formula, space group, case, theory, result
LaTixSc1−xO3 (x = 0.125), "Pnma, #62", random alloy, r2SCAN+U, heat of mixing 1.4 meV atom⁻¹; ΔH_mix/[x(1 − x)] 0.063 eV per shared site; density ρ 5.83 g/cm³; excess volume relative to Vegard's law 0.0 %
CdxTi1−xS (x = 0.75), "P63mc, #186", random alloy, r2SCAN+rVV10, heat of mixing 81.3 meV atom⁻¹; ΔH_mix/[x(1 − x)] 0.867 eV per shared site; net spin moment ms 0.25 μB per atom; density ρ 4.34 g/cm³; excess volume relative to Vegard's law 5.7 %
YV0.5Cr0.5O3, Pnma, random alloy, r2SCAN+U, heat of mixing 2.2 meV atom⁻¹; ΔH_mix/[x(1 − x)] 0.044 eV per shared site; net spin moment ms 0.00 μB per atom; density ρ 5.64 g/cm³; excess volume relative to Vegard's law -0.3 %
Pt0.65Mo0.35Se2, P-3m1, random alloy, r2SCAN+rVV10, heat of mixing 27.3 meV atom⁻¹; ΔH_mix/[x(1 − x)] 0.360 eV per shared site; net spin moment ms 0.00 μB per atom; density ρ 8.04 g/cm³; excess volume relative to Vegard's law 3.6 %
YScO3, "Ia-3, #206", random alloy, r²SCAN, heat of mixing 31.6 meV atom⁻¹; ΔH_mix/[x(1 − x)] 0.316 eV per shared site; density ρ 4.52 g/cm³; excess volume relative to Vegard's law 0.1 %
Cu2ZnSi0.25Sn0.75S4, Pmn21, random alloy, r²SCAN, heat of mixing 5.7 meV atom⁻¹; ΔH_mix/[x(1 − x)] 0.243 eV per shared site; density ρ 4.47 g/cm³; excess volume relative to Vegard's law 0.0 %
InxAl1−xSb (x = 0.622), "F-43m, #216", random alloy, r2SCAN+rVV10, heat of mixing 6.1 meV atom⁻¹; ΔH_mix/[x(1 − x)] 0.052 eV per shared site; density ρ 5.21 g/cm³; excess volume relative to Vegard's law -0.3 %
Ca3GeO0.75N0.25, "Pm-3m, #221", random alloy, r²SCAN, heat of mixing -15.4 meV atom⁻¹; ΔH_mix/[x(1 − x)] -0.411 eV per shared site; net spin moment ms 0.00 μB per atom; density ρ 3.28 g/cm³; excess volume relative to Vegard's law -0.1 %